At the r2SCAN meta-GGA level, LiGeS (P-3m1) shows a shear modulus of elasticity of 27 GPa and an E of 66 GPa.